Calculated properties

crystal  symmetry  case  measured  functional  remark  surface energy per unit area [J/m²]
Ag2CuSn  P21/m  (010) surface, 9.1 Å film  -  DFT (PBEsol)  -  0.84
CoAg  P4/nmm  (1 1 0)-oriented surface, 3.9 Å film  -  DFT (PBE)  doubtful: it includes the strain energy of another functional's geometry  1.50
CuS  Cmcm  (001) surface, 21.1 Å film  -  DFT-LDA  -  0.84
MoFe2B4  Immm  (0 0 1)-oriented surface, 12.5 Å film  -  r2SCAN meta-GGA  doubtful: it includes the strain energy of another functional's geometry  2.05
TaCu  R-3m  (10-10) surface, 6.4 Å film  -  DFT (PBEsol)  -  1.96
TiO2  Pnma  (0 0 1)-oriented surface, 4.5 Å film  TiO2 (rutile, P42/mnm): mean surface energy 2.2 J/m² (calorimetry)  Buckingham (force field)  -  0.74
NiMg  Pm-3m  (110) surface, 12.8 Å film  -  DFT (PBEsol)  -  1.32
W2MoCrN4  Cm  (010) surface, 5.7 Å film  -  DFT (PBEsol)  -  2.30
Zr2Si  I4/mcm  (101) surface, 6.2 Å film  -  DFT (PBEsol)  -  2.19
ordered Sc0.75In0.25N  P21/m  (0 1 0)-oriented surface, 8.1 Å film  -  SCAN  doubtful: it includes the strain energy of another functional's geometry  2.65
pyrite-type CuS2  -  (0 0 1)-oriented surface, 8.6 Å film  -  PET-OMAD-S (machine-learned potential)  -  0.27
WMo  Cmmm  (100) surface, 6.3 Å film  -  DFT (PBEsol)  -  3.94
GeSiCSn  R3m  (11-20)-oriented surface, 7.5 Å film  -  r2SCAN meta-GGA  -  1.25
GaAs  -  (1 1 0)-oriented surface, 14.2 Å film  surface energy 0.76 J/m² (single crystal, (110) face, double cantilever beam)  DFT-LDA  doubtful: it includes the strain energy of another functional's geometry  0.79
TaW2  Fmmm  (001) surface, 6.7 Å film  -  PET-MAD-S 1.6 (machine-learned potential)  -  3.52
Si3C  P3m1  (11-20)-oriented surface, 10.1 Å film  -  PET-OMat-S (machine-learned potential)  -  0.59
4H-Ag  -  (0001)-oriented surface, 7.2 Å film  Ag (Fm-3m): mean surface energy 1.13 J/m² (solid-vapor interface)  MEAM (force field)  -  0.83
antifluorite Mg2Sn  -  (1 1 1)-oriented surface, 11.8 Å film  -  SevenNet-0 (machine-learned potential)  -  0.49
TiNiGe  Pnma  (0 0 1)-oriented surface, 10.6 Å film  -  SevenNet-l3i5 (machine-learned potential)  -  1.84
Al3P2As  I-4m2  (1 0 0)-oriented surface, 3.9 Å film  -  DFT (PBEsol)  doubtful: it includes the strain energy of another functional's geometry  0.75
ordered Mg0.5Zn0.5O  P3m1  (11-20)-oriented surface, 4.9 Å film  -  SevenNet-l3i5 (machine-learned potential)  -  1.13
ordered In0.75Ga0.25N  Cm  (0 1 0)-oriented surface, 5.2 Å film  -  DFT (PBEsol)  -  1.51
ordered Sn0.5Ge0.5N  Ima2  (0 1 0)-oriented surface, 3.8 Å film  -  PET-OMAD-S (machine-learned potential)  -  1.14
rhombohedral GeTe  -  (11-20)-oriented surface, 12.5 Å film  -  SCAN  doubtful: it includes the strain energy of another functional's geometry  0.31
ZrWGe2Si2  Amm2  (010) surface, 7.1 Å film  -  PET-OMAD-S (machine-learned potential)  -  1.58
ordered Hf0.5Zr0.5N  P-6m2  (11-20)-oriented surface, 4.7 Å film  -  DFT (PBE)  doubtful: it includes the strain energy of another functional's geometry  2.71
ordered Ge0.5Si0.5O2  P21212  (0 1 0)-oriented surface, 7.0 Å film  -  MACE-MPA-0 (machine-learned potential)  -  1.26
Hf4ZrC2N3  Imm2  (0 1 0)-oriented surface, 9.2 Å film  -  DFT (PBE)  -  1.51
HfSiC2  R3m  (11-20) surface, 9.9 Å film  -  DFT (PBEsol)  doubtful: the cell, or its vacuum, may be too small for this result  1.54
InGaAlAs3  P3m1  (11-20)-oriented surface, 6.2 Å film  -  r2SCAN meta-GGA  -  0.71
SrPd2As2  I4/mmm  (1 0 0)-oriented surface, 4.4 Å film  -  DFT-LDA  doubtful: it includes the strain energy of another functional's geometry  0.89
CdHgZnS3  P3m1  (11-20)-oriented surface, 8.2 Å film  -  Stillinger-Weber (force field)  -  0.88